| compound | symmetry | case | functional | remark | result |
|---|---|---|---|---|---|
| tetragonal TiSc2Mg2 | I4/mmm, no. 139 | - | HSE06 | doubtful: it includes the strain energy of another functional's geometry | ΔEf 0.0 eV atom⁻¹ |
| orthorhombic Nb11Ti | Cmmm, no. 65 | under uniaxial strain of -3% in the [100] direction | PET-OMat-S (machine-learned potential) | - | average volume per atom 18 Å3/atom |
| rhombohedral SnGe6Se3Te4 | R3m, no. 160 | - | HSE06 | - | computed smallest direct gap 0.644 eV |
| rhombohedral Zr5Si4 | R-3m, no. 166 | under biaxial strain of +1.5% in the (0001) plane | PET-OMAD-S (machine-learned potential) | - | strain energy 2.770 meV per atom; average in-plane normal stress (+ tensile, − compressive) 1.318 GPa |